Simulation summary

the Ir(100) surface carrying 0.9 adsorbed hydrogen atoms per nm², with no termination before adsorption (lateral cell area of 1.18 nm²) was studied in r2SCAN+rVV10 (remark: from a provisional projection), where its mean H-Ir ICOHP (added H bonded to 2 Ir) equals -2.23 eV and its mean H-Ir bond order ICOBI (added H bonded to 2 Ir) equals 0.33.